Task: estimate the DFT (PBEsol) result for charge-compensated La/Sc co-doped polar orthorhombic HfO2 (Pca2_1) with La on 3.12% and Sc on 3.12% of cation sites and vacancies on 1.56% of O sites (no applied stress, one quasirandom Hf30LaScO63 supercell, single-domain homogeneous reversal by way of the T phase (P4_2/nmc)) (remark: not checked against measurements; the tetragonal structure is distorted).
Answer: energy barrier to polarisation reversal, ΔE_b 61.5 meV per formula unit, reaction energy of polarization switching, E_final − E_initial, without dopant rearrangement 24.0 meV per formula unit and spontaneous polarisation along c, taken as half the switched charge 49.5 μC/cm²

Q: What does r2SCAN meta-GGA give for Sr-substituted polar orthorhombic Hf0.5Zr0.5O2 with Sr on 6.25% of cation sites and 3.12% of the O sites vacant to compensate it (zero stress, one Hf15Zr15Sr2O62 SQS supercell, best unconstrained minimum-energy path found for switching 32 f.u.) (remark: not checked against measurements)?
A: The energy barrier to polarisation reversal, ΔE_b is 28.0 meV per formula unit.

Q: What does HSE06 on r²SCAN+rVV10 geometries give for polar orthorhombic (Pca21) ZrO2 with Y on 6.25% of the cation sites and Nb on 6.25% of the cation sites ((001) film at -2% biaxial strain, one quasi-random Zr28Y2Nb2O64 cell, lowest unconstrained path found for polarization reversal in 32 formula units) (remark: not checked against measurements; the path passes a structure below both polar states)?
A: The energy barrier to polarisation reversal, ΔE_b is 32.4 meV per formula unit.

Q: What does DFT (PBEsol) give for wurtzite Al0.75Sc0.25N with Y on 16.7% of the cation sites ((0001) film at -1% biaxial strain, one quasi-random Al28Sc12Y8N48 cell, uniform polarization reversal through the layered hexagonal structure) (remark: not checked against measurements)?
A: The energy barrier to polarisation reversal, ΔE_b is 246.5 meV per formula unit and the reaction energy of polarization switching, E_final − E_initial, without dopant rearrangement is -2.4 meV per formula unit.

Task: estimate the r2SCAN meta-GGA result for wurtzite Al0.67Sc0.33N doped with 16.7% La on the cation sites ((0001) film, in-plane biaxial strain +3%, a single quasi-random Al24Sc16La8N48 configuration, best (lowest) unconstrained path found for reversing P in 48 f.u.) (remark: not checked against measurements).
Answer: energy barrier to polarisation reversal, ΔE_b 21.4 meV per formula unit

Q: What does HSE06 on r²SCAN+rVV10 geometries give for wurtzite AlN doped with 33.3% Sc on the cation sites ((0001) film, in-plane biaxial strain 0%, a single quasi-random Al32Sc16N48 configuration, best (lowest) unconstrained path found for reversing P in 48 f.u.) (remark: not checked against measurements)?
A: The energy barrier to polarisation reversal, ΔE_b is 58.3 meV per formula unit.

Task: estimate the r²SCAN+rVV10 result for polar orthorhombic (Pca21) HfO2 with Al on 6.25% of the cation sites and compensating vacancies on 1.56% of the O sites ((111) film at -1% biaxial strain, one quasi-random Hf30Al2O63 cell, lowest unconstrained path found for polarization reversal in 32 formula units) (remark: not checked against measurements; the saddle is unconfirmed).
Answer: energy barrier to polarisation reversal, ΔE_b 22.7 meV per formula unit

Task: estimate the r²SCAN+rVV10 result for Mg-Ti co-doped wurtzite GaN with 16.7% Mg and 16.7% Ti on the cation sites (unstressed, one Ga32Mg8Ti8N48 SQS, uniform polarity inversion across the flat-layer hexagonal state) (remark: not checked against measurements).
Answer: energy barrier to polarisation reversal, ΔE_b 248.5 meV per formula unit, reaction energy of polarization switching, E_final − E_initial, without dopant rearrangement 1.2 meV per formula unit and spontaneous polarisation along c, taken as half the switched charge 127.3 μC/cm²

Q: What does r²SCAN+rVV10 give for wurtzite GaN doped with 16.7% Y on the cation sites ((0001) film, in-plane biaxial strain -1%, a single quasi-random Ga40Y8N48 configuration, best (lowest) unconstrained path found for reversing P in 48 f.u.) (remark: not checked against measurements)?
A: The energy barrier to polarisation reversal, ΔE_b is 97.1 meV per formula unit.

Task: estimate the HSE06 on r²SCAN+rVV10 geometries result for Ge-doped wurtzite Al0.75Sc0.25N with Ge on 6.25% of cation sites and charge-compensating vacancies on 2.08% of cation sites (unstressed, one Al32Sc12Ge3N48 SQS, uniform polarity inversion across the flat-layer hexagonal state) (remark: not checked against measurements).
Answer: energy barrier to polarisation reversal, ΔE_b 137.6 meV per formula unit

Task: estimate the HSE06 on r²SCAN+rVV10 geometries result for layer-ordered wurtzite GaN with Sc on 25% of cation sites, filling one basal plane after the next adjacent one (Ga36Sc12N48 cell at zero stress, uniform ferroelectric switching through the h-BN-like structure) (remark: not checked against measurements).
Answer: energy barrier to polarisation reversal, ΔE_b 319.2 meV per formula unit

Q: What does DFT (PBEsol) give for polar orthorhombic (Pca21) Hf0.5Zr0.5O2 with Zn on 6.25% of the cation sites and compensating vacancies on 3.12% of the O sites (stress-free, one quasi-random Hf15Zr15Zn2O62 cell, uniform polarization reversal with oxygen crossing the cation planes, through Pbcm) (remark: not checked against measurements)?
A: The energy barrier to polarisation reversal, ΔE_b is 157.5 meV per formula unit, the reaction energy of polarization switching, E_final − E_initial, without dopant rearrangement is 22.7 meV per formula unit and the spontaneous polarisation along c, taken as half the switched charge is 69.1 μC/cm².

Q: What does DFT (PBEsol) give for Gd-substituted polar orthorhombic Hf0.5Zr0.5O2 with Gd on 6.25% of cation sites and 1.56% of the O sites vacant to compensate it ((111) film, in-plane biaxial strain +1%, a single quasi-random Hf15Zr15Gd2O63 configuration, best (lowest) unconstrained path found for reversing P in 32 f.u.) (remark: not checked against measurements)?
A: The energy barrier to polarisation reversal, ΔE_b is 29.4 meV per formula unit.

Q: What does r²SCAN+rVV10 give for polar orthorhombic (Pca21) HfO2 with Ca on 3.12% of the cation sites and compensating vacancies on 1.56% of the O sites ((001) film at -1% biaxial strain, one quasi-random Hf31CaO63 cell, uniform polarization reversal with oxygen crossing the cation planes, through Pbcm) (remark: not checked against measurements)?
A: The energy barrier to polarisation reversal, ΔE_b is 161.6 meV per formula unit, the reaction energy of polarization switching, E_final − E_initial, without dopant rearrangement is -0.1 meV per formula unit and the spontaneous polarisation along c, taken as half the switched charge is 66.0 μC/cm².

Task: estimate the DFT-LDA result for polar orthorhombic (Pca21) Hf0.5Zr0.5O2 with Mg on 3.12% of the cation sites and compensating vacancies on 1.56% of the O sites ((001) film at -1% biaxial strain, one quasi-random Zr16Hf15MgO63 cell, uniform polarization reversal with the polar and spacer layers swapping roles) (remark: not checked against measurements).
Answer: energy barrier to polarisation reversal, ΔE_b 53.7 meV per formula unit, reaction energy of polarization switching, E_final − E_initial, without dopant rearrangement 23.3 meV per formula unit and spontaneous polarisation along c, taken as half the switched charge 55.1 μC/cm²

Q: What does HSE06 on r²SCAN+rVV10 geometries give for Mg-substituted polar orthorhombic HfO2 with Mg on 3.12% of cation sites and 1.56% of the O sites vacant to compensate it ((111) film, in-plane biaxial strain +3%, a single quasi-random Hf31MgO63 configuration, best (lowest) unconstrained path found for reversing P in 32 f.u.) (remark: not checked against measurements)?
A: The energy barrier to polarisation reversal, ΔE_b is 23.3 meV per formula unit.